cobalt iron oxide (CoFe$_3$O$_6$) (space group Pc) was studied in r2SCAN+U, where its density ρ equals 5.48 g cm⁻³ and its decomposition energy (negative if stable) equals 42 meV atom⁻¹.

MnAu$_2$ intermetallic (space group I4/mmm) was studied in DFT-r2SCAN, where its density ρ equals 14.84 g cm⁻³, its decomposition energy (negative if stable) equals -23 meV atom⁻¹, its E$_{coh}$ per atom equals 3.66 eV/atom and its Fermi-level density of states equals 0.32 per eV per atom. In the lab, it shows a density of 15.33 g/cm³ (body-centred tetragonal, powder, Debye-Scherrer X-ray diffraction).

Within DFT-r2SCAN, Cs$_3$InSn$_4$ intermetallic (space group Pmn2$_1$) is found to have a density ρ of 4.17 g cm⁻³ and an E$_{coh}$ per atom of 2.50 eV/atom.

Within DFT-PBE, NaLa2CoO6 (space group P21/c) is found to have a density ρ of 5.92 g cm⁻³, an E$_{coh}$ per atom of 5.57 eV/atom and a Fermi-level density of states of 0.72 per eV per atom.

Within r2SCAN+U, nickel iron vanadium oxide (NiFeVO$_5$) (space group C2/c) is found to have a density ρ of 4.25 g cm⁻³ and a decomposition energy (negative if stable) of 41 meV atom⁻¹.

ordered Sr$_{0.5}$Ca$_{0.5}$CuP (space group P6$_3$/mmc) was studied in DFT-HSE06, where its density ρ equals 4.42 g cm⁻³ and its decomposition energy (negative if stable) equals 29 meV atom⁻¹.

Within r2SCAN+U, Rb$_3$NiO$_2$(O$_2$)$_2$ (space group P$\bar{1}$) is found to have a density ρ of 3.45 g cm⁻³ and a decomposition energy (negative if stable) of 31 meV atom⁻¹.

Within DFT-r2SCAN, barium strontium arsenide (Ba$_3$Sr$_2$As$_4$) (space group Cmc2$_1$) is found to have a density ρ of 4.92 g cm⁻³, a decomposition energy (negative if stable) of 21 meV atom⁻¹ and an E$_{coh}$ per atom of 3.69 eV/atom.